Simulation summary

Ti7V17O56 in P-1, No. 2 / r2SCAN+U / density 2.81 g/cm³ / energy above competing phases 1 meV/atom
MnHfO3 in R3c / r2SCAN+U / density 7.76 g/cm³ / energy above competing phases 15 meV/atom
K3Ta2TcO8F in P4/mmm, No. 123 / DFT-r2SCAN / density 6.28 g/cm³ / energy above competing phases 60 meV/atom / cohesive energy 5.84 eV/atom / states at Fermi level 0.17 per eV per atom
Cu6ThO8 in Fm-3m, No. 225 / DFT-r2SCAN / bulk modulus 136 GPa
MnIr3 in P63/mmc, No. 194 / DFT-r2SCAN / gain of a spin spiral over the lowest collinear order 0.0 meV per magnetic atom / angle from collinear of the spiral's nearest spins that turn 0.00 ° / twist of the spin spiral 0 ° per nm
ZnNiFeGaO5 in Pm, No. 6 / r2SCAN+U / largest atomic moment 3.97 μB / magnetisation 0.00 T / lead of parallel spins over the best other order -78 meV per magnetic atom
MgB4O7 in Cmcm / evGW0 / computed band gap 10.71 eV
Sr3Cu2O4 in C2/m, No. 12 / DFT-r2SCAN / computed band gap 0.00 eV
FeF4 in Fdd2 / r2SCAN+U / density 3.64 g/cm³
silver chromium disulfide (10-11) in P63mc, No. 186 / DFT-r2SCAN (remark: may be polar) / surface energy 0.64 J/m2
TaMoCrC in P4mm, No. 99 / DFT-r2SCAN / volume 13.0 Å³/atom
Sc2ZrSiP2S12 in P-1 / DFT-HSE06 / computed band gap 2.31 eV
BiInS2 (2 0 -1) in P21/m, No. 11 / r2SCAN+rVV10 / work function 5.03 eV
Ru2VO7 in Pnma / r2SCAN+rVV10 / volume 11.3 Å³/atom
V3Co3GaGe2 in P-62m, No. 189 / DFT-r2SCAN / bulk modulus 167 GPa
BaHg2(AsO4)2 in R-3, No. 148 / DFT-r2SCAN / volume 14.2 Å³/atom
boron subarsenide (B6As) / the RPA on formation and cohesion (on r2SCAN's orbitals) / formation energy by the RPA -0.22 eV per atom / cohesive energy by the RPA 5.41 eV per atom
Y4Zr3O12 in P-1, No. 2 / DFT-r2SCAN / bulk modulus 169 GPa
zinc zirconate in Pca21, No. 29 / DFT-r2SCAN / formation energy -2.84 eV/atom
In2GeSe2 in R3m, No. 160 / DFT-r2SCAN / magnetic moment 0.00 μB/atom
magnesium metaborate in C2/c, No. 15 / DFT-HSE06 / computed least direct gap 8.99 eV
Mn3Au in P4/mmm, No. 123 / DFT-r2SCAN / density 9.70 g/cm³ / energy above competing phases 26 meV/atom / cohesive energy 3.51 eV/atom / states at Fermi level 0.36 per eV per atom
Al6WO12 in R-3, No. 148 / DFT-HSE06 / computed least direct gap 4.56 eV / density 5.31 g/cm³ / energy above competing phases 46 meV/atom
Na2CoN in P-3m1, double counting: fixed, bands: r2scan, kelvin: 600 / r2SCAN+DMFT at 600 K with a fixed double counting / magnetic ions' share of the states at the poorer edge of the gap by DMFT, taken as 0 if there is no gap or a wide band sets it 0.00 %
Ba4Be4Si19 in P42mc / DFT-r2SCAN / volume 19.9 Å³/atom
Sc2Zr4O8Se2S in P-3m1, No. 164 / G0W0 with the Wannier-Mott model (from r2SCAN) (remark: with the binding by the Wannier-Mott model) / energy of the lowest direct exciton by G0W0 and the Bethe-Salpeter equation 2.65 eV
diindium pentatelluride(I) / r2SCAN+rVV10 / formation energy -0.31 eV/atom [measured: In2Te5 (phase not stated): formation enthalpy = -45.8 kcal/mol (298 K)]
SnMo3SiN5 in P-1, No. 2 / r2SCAN+rVV10 / formation energy -0.70 eV/atom
Mn2Co3Al in Cmmm, No. 65 / DFT-r2SCAN / largest atomic moment 3.20 μB / magnetisation 1.69 T / size of the spin polarisation at Fermi level 19 % / lead of parallel spins over the best other order 36 meV per magnetic atom
In2TeS5 in P-1, No. 2 / PET-MAD, harmonic, on a structure that the potential relaxed and DFT didn't / lowest optical phonon at Γ (negative if imaginary) by a learned potential 22 cm⁻¹ / highest phonon at Γ without the LO shift by a learned potential 367 cm⁻¹ / lowest phonon among the waves that double the cell (negative if imaginary) by a learned potential 10 cm⁻¹ / most imaginary phonon (negative, or 0 if there is none) by a learned potential 0 cm⁻¹ / top of the phonon spectrum by a learned potential 374 cm⁻¹ / mean phonon frequency by a learned potential 182 cm⁻¹
CrMnAsF in P2/m, No. 10 / r2SCAN+rVV10 / density 5.72 g/cm³ / energy above competing phases 86 meV/atom / cohesive energy 4.02 eV/atom / states at Fermi level 0.23 per eV per atom
La3Ru in Pnma, No. 62 / DFT-r2SCAN / volume 31.1 Å³/atom